Calculated properties

Crystal, Symmetry, Case, Method, Remark, Result
splitting of chemisorbed AlFI into adsorbed AlF and an iodine adatom on Al-terminated NiAl(100), -, -, RPBE//rev-vdW-DF2, this method puts whole depositions too far uphill, "reaction energy E_rxn, non-interacting separate adsorbates -0.71 eV"
reaction Ir(acac)3* → Ir(CH₃C(O)CC(CH₃)O)(acac)2* + H* on Ir(211) precovered with 5.5 H per nm², -, "1.82 nm² cell, acac: acetylacetonate", harmonic transition-state theory on RPBE//rev-vdW-DF2, "may be too fast, as any rise to the separated fragments isn't counted; the reactant is unbound in this method, so this means little", lg(k_fwd/s⁻¹) at 200 °C 4.8; lg(k_fwd/s⁻¹) at 300 °C 6.3; lg(k_fwd/s⁻¹) at 400 °C 7.4
Mo₃Si, "Pm3̄n, No. 223", "N atoms randomly occupying interstitial sites, defect-to-lattice-site ratio 6.2:100", DFT-PBEsol, -, typical dNN(N–N) 4.01 Å; typical separation of N from its nearest Si neighbour 1.71 Å; typical separation of N from its nearest Mo neighbour 2.01 Å; typical dNN(Si–Si) 4.06 Å; typical separation of Si from its nearest Mo neighbour 2.64 Å; typical dNN(Mo–Mo) 2.44 Å
gaseous W(CH3N(CH3)NH)Br4, -, -, ωB97M-V//ωB97X-D3(BJ), -, 2S+1 (ground state) 2
gaseous HfCl4(NCMe), -, name: (acetonitrile)tetrachlorohafnium, binary-encounter-Bethe (BEB) theory on G0W0 levels//ωB97X-D3(BJ), not checked against measurements, Maxwell-averaged electron ionisation rate coefficient ⟨σv⟩ at Te = 2 eV 4.9e-16 m³/s; Maxwell-averaged electron ionisation rate coefficient ⟨σv⟩ at Te = 3 eV 4.7e-15 m³/s; Maxwell-averaged electron ionisation rate coefficient ⟨σv⟩ at Te = 5 eV 3.3e-14 m³/s; Maxwell-averaged electron ionisation rate coefficient ⟨σv⟩ at Te = 10 eV 1.7e-13 m³/s
amorphous Ga-Zn mixed oxide with a molar Ga-to-Zn ratio of 1:1, -, "Ga atom (bonded to 4 O; 3.86 Å from the defect) at interstitial H (charge -1; as a hydroxyl; nearest metals Zn at 2.4 Å, Zn at 2.5 Å, Ga at 2.6 Å, Ga at 2.8 Å and Zn at 3.0 Å)", DFT-r2SCAN, such values missed their lab check; a learned potential made the glass; metals trap two of the electrons; includes a lasting rearrangement of the glass, ⁷¹Ga quadrupole coupling constant (C_Q) -19.5 MHz; quadrupolar asymmetry 0.56
beryllium-doped wurtzite ZnO (25% of cation sites), -, "(0001) film with εxx = εyy = +3% in the film plane, one Zn₃₆Be₁₂O₄₈ SQS supercell, all dipoles reversed together via the layered hexagonal structure", r2SCAN+rVV10, not checked against measurements, polarization reversal barrier 156.7 meV per formula unit; E_reversed − E_initial (dopants fixed in place) -2.9 meV per formula unit; Ps along c (ΔP/2) 80.4 μC/cm²
pristine β-Si₃N₄(0001), -, "N atom (in C11H22HfN3; bonded to 2 C and Hf, and to Si of the surface; one of 2 alike) of reacted HfCp(NMe2)3 (split into C11H22HfN3 (on N and Si) and H (on N)), θ = 0.67 nm⁻²", HSE06 ΔSCF on r2SCAN+rVV10 geometries, "its lab check passed, but had no case like this; the surface is metastable, as it has a lower form; other products may be lower", BE(N 1s) relative to E_vac of the surface prior to adsorption (single-line experimental calibration) 404.69 eV; binding energy offset of the nitrogen 1s photoemission peak from the substrate's own peak 2.03 eV
zircon (ZrSiO₄), -, "zirconium vacancy next to a hydrogen interstitial, charge -1, C1 symmetry, atom: the defect's H, with 1 O as neighbours", DFT-r2SCAN, -, "on-site force constant along the stiffest axis (all other atoms fixed) 43.4 eV/Å²; middle eigenvalue of the on-site force-constant matrix with all other atoms held fixed 2.75 eV/Å²; minimum principal value of the onsite force-constant tensor Φii (all other atoms clamped) 1.20 eV/Å²; ΔZPE (H − D, harmonic approximation) 85 meV"
α-cristobalite SiO₂(101) with a single-silanol density of 4.9 nm⁻², -, "band of the wag of OH2 bonded to Mg (mixed with the rock of OH2 bonded to Mg; skeletal bend at Si bonded to four O; one mode per cell) at the reacting site before the step Mg-O-H* + Hf(NMe2)4 → Mg-O-Hf(NMe2)3* + HNMe2 (earlier: MgCp2 binds at O-H and loses Cp as CpH, then H2O replaces the grafted group's Cp with OH, releasing CpH), supercell cross-section 1.6 nm²", rev-vdW-DF2, "not checked against measurements; other bonds also changed, which the equation doesn't show", per-cell infrared absorption intensity for light polarized normal to the surface 25 km/mol
decomposition of adsorbed SiH₃N(CH₃)₂ to adsorbed SiH₂N(CH₃)₂ and adsorbed H on silicon-terminated tetragonal MoSi₂(112) with 16.9 extra silicon atoms preadsorbed per square nanometer, -, cell cross-section 1.24 nm^2, rev-vdW-DF2, this method missed its lab check on clean surfaces' barriers; the surface itself rearranges; the layer has a lower arrangement that the search missed; the layer rearranges into a lower form than its reference, activation barrier relative to the adsorbed reactant 1.00 eV
"bare NiSi(010), in the setting Pnma, whose b is the shortest axis", -, "C atom (in C6H7; bonded to H and 2 C, and to Ni of the surface; one of 3 alike) of reacted Pt(MeCp)Me3 (split into C2H6Pt (on Ni and Si), C6H7 (on Ni and Si) and CH3 (on Si)), coverage 0.89 per nm²", RPBE ΔSCF on r2SCAN+rVV10 geometries, "not checked against measurements; the thin slab distorts; the surface is metastable, as it has a lower form; other products may be lower", "core-level C 1s binding-energy shift (relative to C bonded to H, 2 C and Pt in gaseous Pt(MeCp)Me3, a weighted mean over 4 such atoms, after adding the adsorbate-free surface's work function) -1.17 eV"
the reaction CH3OH* → CH2OH* + H* on Ru(10-15) precovered with 1.2 dmbd per nm², -, "1.69 nm² cell, dmbd: 2,3-dimethylbutadiene", r2SCAN+rVV10//rev-vdW-DF2, the same calculation in rev-vdW-DF2 missed its lab check on clean surfaces' barriers; any barrier to entering the layer is left out, ETS relative to the gas-phase reactant -0.78 eV
TiN(111) with a full layer of O where the next N would be and H on 1/3 of those O, -, "band of the symmetric Ti-O stretch of O bonded to three Ti (the lower in wavenumber of 2 such; 7 modes per cell), supercell cross-section 0.9 nm²", r2SCAN+rVV10, such values missed their lab check in r2SCAN+rVV10; an idealized termination, mean harmonic wavenumber weighted by IR intensity 538 cm-1; harmonic frequency ω of the deuterated analog (D for H) 519 cm-1
AbA–BcB–CaC–BcB–CaC–BcB-stacked 6-layer WSe₂ slab, -, "stacking listed bottom to top, anions in uppercase", r2SCAN+rVV10, not checked against measurements, contribution of layer 6 from the bottom to the valence band maximum 4 %; conduction band edge at a fraction 0.56 of the path from Γ to K with respect to the vacuum level above the slab -3.806 eV; proportion of the conduction-band-edge state localised in layer 1 from the bottom 11 %; proportion of the conduction-band-edge state localised in layer 2 from the bottom 22 %; proportion of the conduction-band-edge state localised in layer 3 from the bottom 23 %; proportion of the conduction-band-edge state localised in layer 4 from the bottom 26 %
amorphous In-Zn mixed oxide with a molar In-to-Zn ratio of 2:1, -, "O atom (bonded to 2 In and 2 Zn; 2.85 Å from the defect) at an O vacancy holding one H (charge +1; as H on metal; the missing O was bonded to 1 In and 2 Zn; nearest metals Zn at 1.9 Å, In at 1.9 Å, Zn at 2.4 Å, In at 3.4 Å and In at 3.5 Å)", DFT-r2SCAN, such values missed their lab check; a learned potential made the glass, oxygen-17 quadrupolar coupling C_Q 3.84 MHz; quadrupolar asymmetry 0.24
m-HfO₂, -, "strontium on the hafnium site next to a lithium interstitial, total magnetization (μB): 1 for q = +2, 0 for q = +1", DD-r2SCAN, the host also self-traps holes; such values missed their lab check, E_abs for hole photoemission to the valence band from q = +2 (vertical) 2.23 eV
amorphous In-Zn mixed oxide with a molar In-to-Zn ratio of 1:3, -, "O atom (bonded to 1 In and 4 Zn; 3.26 Å from the defect) at an O vacancy (charge 0; the missing O was bonded to 1 In and 3 Zn; nearest metals In at 1.7 Å, Zn at 1.8 Å, Zn at 2.1 Å, Zn at 2.5 Å and In at 3.3 Å)", HSE06 on r2SCAN geometries, such values missed their lab check; a learned potential made the glass; it may ionize in a larger cell, oxygen-17 quadrupolar coupling C_Q 3.03 MHz
monoclinic ZrO₂, -, "carbon on the oxygen site, O site with Zr coordination number 3 and average bond distance 2.09 Å, supercell moment 1 μB for charge +5, 0 μB for charge +4, metastable atomic arrangement for charge +4", DFT-r2SCAN, "it has rearranged away from the named sites; one charge is never the lowest (negative U); such barriers missed their lab check, and real ones can be far lower", "classical barrier to electron trapping by the defect in charge state +5, from configuration-coordinate curves 0.20 eV; electron capture barrier from Marcus theory (initial charge state +5) 0.09 eV"
OsAl, "Pm3̄m, No. 221", "Mo solute, chemical potentials bounded by the elemental phases or spontaneous vacancy formation, competing compounds not considered", DFT-r2SCAN, this method missed its lab check, "equilibrium activation energy for diffusion by the Al vacancy mechanism, relative to its most stable site (Os-rich limit) 7.35 eV; equilibrium Ea for Al-vacancy-assisted diffusion from the ground-state site, Al-rich 8.62 eV"
gas-phase conversion of Ti(OH)Br₃ to Ti(OH)₂Br₂ via protonolysis by H₂O with release of HBr, -, -, CCSD(T)//ωB97X-D3(BJ), "the same calculation in ωB97M-V missed its lab check on activation energies; its basis overbinds saddles with such heavy atoms, so the barrier is probably too low", "enthalpy of activation at 298 K (singlet pathway, from separated reactants) 38.8 kJ/mol"
a Si dangling bond (backed by three N) with P in place of the Si near the interface of Si3N4 on the polar faces of GaN, -, "5.1 Å into the amorphous Si3N4 from interface 2, the N face, (000-1), of GaN against Si3N4", DFT-HSE06, one site in one model; this method missed its lab check, "isotropic part of the P3̄1 hyperfine tensor on the atom with the most spin, charge state +1 1639.3 MHz"
a-GeSe, -, "reaction Ge-Se + H2O → Ge-OH + H-Se of one molecule with one Ge-Se bond, at one 2.47 Å bond picked as typical, with the attacked Ge bonded to 2 Se and 2 Ge, and the leaving Se to 3 Ge at angles of 111° and 116° to the bond, before the molecule comes", r2SCAN+rVV10, a learned potential made the glass, net atomic charge on the attacked Ge (Bader) 0.47 e; Bader charge on the leaving Se atom -0.64 e
B substituting for Si at the metastable form of the coincidence interface of C54 TiSi2(001) with N-terminated TiN(111), -, "lowest-energy site, 1 solute per 1.38 nm² of interface area, 7:19 surface unit-cell matching, 4.2° relative rotation, TiN strains -3.1% and -3.6%, a ≤ b ≤ c axis order", DFT-r2SCAN, "an idealized interface, with no sites tried inside the TiN; the clean interface may be only metastable", distance from the B solute to the nearest Si atom 1.94 Å; distance from the B solute to the nearest Ti atom 2.36 Å; net Bader charge of the B solute -2.28 e; Voronoi volume of the B solute 11.2 Å³